Simulation summary

With HSE06 hybrid DFT, we obtain for MgCs<sub>6</sub>Ge<sub>6</sub>Si<sub>2</sub> in Pa-3 a calculated band gap of 2.09 eV.